r²SCAN gives KLiO in Cmce a magnetic moment of 0.00 μB/atom.